Computed values

compound, system, method, remark, "net spin moment, q = -1 [μB]", "shortest bond length of the H atom, to O, charge state -1 [Å]", IAO partial charge on H (charge state -1) [e]
interstitial H near the interface of SiO2 on 4H-SiC(1-100), "1.8 Å into the amorphous SiO2 from interface 2, bonded to 1 O at charge +1, bonded to 1 O at charge -1", HSE, "one site in one model; involves a charge that breaks a bond of the interface's own; the H stays a proton, with its electrons on the stack's own atoms", 0.00, 1.021, 0.35